DFT results

Within r2SCAN, an aluminum dopant on a zinc site in zinc-blende ZnSe (charge state +1) is found to have an Al off-site displacement Δr of 0.00 angstrom.